First-principles data

In3Ga2P5 [I-4m2]; DFT-PBEsol; aggregate shear-wave velocity V$_{S}$ 2.894 km/s; θ$_{D}$ from the mean sound velocity 336.6 K
CuAgGa$_{4}$As$_{2}$Te$_{4}$ [C222, no. 21]; PET-OMAD-S+D3(BJ) (machine-learned potential); aggregate shear-wave velocity V$_{S}$ 2.000 km/s; θ$_{D}$ from the mean sound velocity 226.6 K